crystal  theory  remark  activation energy for diffusion along [1-10] (including any defect formation energy) [eV]  activation energy for diffusion along [11-4] (including any defect formation energy) [eV]  minimum activation energy over directions, referenced to bulk diffusion [eV]  Qgb,min − Q_bulk + E_seg [eV]
H diffusion along the Σ9 (221)[1-10] STGB in bcc Mo  RPBE  the same calculation in r2SCAN missed its lab check  0.50  0.67  0.34  -0.50